Crystal; Symmetry; Method; Result
SiO2 (silica); P2/c; r2SCAN; "m_h* along c 4.9 m_0; hole mass along the b-axis 15 m_0; hole effective mass along a* 28 m_0"
BiTaO4 (bismuth tantalate); Cm; r2SCAN; "m_h* along c 0.94 m_0; hole effective mass along a* 3.3 m_0; hole mass along the b-axis 5.9 m_0"